First-principles data

Ag₄PtPd₄ (I4/mmm, #139) by r²SCAN -> density of states N(E) averaged over approximately EF ± 0.4 eV 0.573 states/eV per atom, highest Gamma-point phonon wavenumber of the calculated cell 175.8 cm⁻¹, Pd₅Ag₄–Pt₅Ag₄ mixing energy (I4/mmm endmembers as reference) -7.821 meV atom⁻¹
AuPt₂Y₂Ca (I4mm, #107) by HSE -> density of states N(E) averaged over approximately EF ± 0.4 eV 0.483 states/eV per atom, Voigt–Reuss–Hill shear modulus 33.53 GPa, isotropic Young's modulus in the Voigt–Reuss–Hill (VRH) scheme 88.25 GPa, highest Gamma-point phonon wavenumber of the calculated cell 206.9 cm⁻¹, Hill-averaged Poisson ratio 0.316, polycrystalline longitudinal elastic wave velocity vl 3.517 km s⁻¹
GaZn₂V (C2/m, #12) by v2-sregTM -> density of states N(E) averaged over approximately EF ± 0.4 eV 0.358 states/eV per atom
Mg₄LaCaAs₄ (C2/m, #12) by HSE -> density of states N(E) averaged over approximately EF ± 0.4 eV 0.210 states/eV per atom
Y6NbO12 (R-3) by HSE -> density of states N(E) averaged over approximately EF ± 0.4 eV 0.454 states/eV per atom
B19 titanium nickelide (Pmma, #51) by optB88-vdW -> density of states N(E) averaged over approximately EF ± 0.4 eV 1.155 states/eV per atom
TiScB₄ (P6/mmm, #191), 1/1 SL by GGA-PBEsol -> density of states N(E) averaged over approximately EF ± 0.4 eV 0.246 states/eV per atom, Voigt–Reuss–Hill shear modulus 239.8 GPa, isotropic Young's modulus in the Voigt–Reuss–Hill (VRH) scheme 533.9 GPa, c11 602.5 GPa, c12 54.19 GPa, c13 87.79 GPa
V₅Ta (C2/m, #12) by mBEEF -> density of states N(E) averaged over approximately EF ± 0.4 eV 1.599 states/eV per atom